At the r2SCAN+rVV10 + harmonic transition-state theory on rescaled rev-vdW-DF2 geometries and vibrations level, outward diffusion of P at the stepped Ir(211) surface (1.4 P atoms/nm², from its most stable site up to 2.15 Å deep to that on the surface) (remark: not checked against measurements; a host atom moved far off its site; metastable, as a structure with a displaced host atom lies lower; the saddle leads to a state with a displaced host atom) shows a log10 of the rate constant in s⁻¹ (200 °C) of 10.9, a log10 of the rate constant in s⁻¹ (300 °C) of 11.3 and a log10 of the rate constant in s⁻¹ (400 °C) of 11.5. According to transition-state theory on r2SCAN+rVV10, the reaction Si-Si + CH3OH → Si-OCH3 + H-Si of one molecule with one Si-Si bond in amorphous hydrogenated silicon carbide (a-SiC:H) containing 42 at.% hydrogen (Si40C44H60 model) (for a typical Si–Si bond of 2.38 Å, with 3 C and 1 Si neighbors on the attacked atom and 3 C and 1 Si on the leaving atom, whose other bonds make angles of 97°, 109° and 115° with this bond) (remark: not checked against measurements; the glass is a bond-switching model; other bonds change too; may be several orders of magnitude too high; no tunnelling or back reaction) has a log10 of the rate constant in s⁻¹ (once the molecule is beside the bond, 25 °C) of -41.3 and a log10 of the rate per bond in s⁻¹ (in equilibrium with the gas at 1 bar, 25 °C) of -41.3.